Simulation summary

| crystal | space group | functional | remark | formation energy referenced to the P3221 phases of HgSe and HgS [meV atom⁻¹] |
|---|---|---|---|---|
| Hg$_6$Se$_5$S | C2 | HSE06+D3(BJ) | doubtful: it includes the strain energy of another functional's geometry | 2.600 |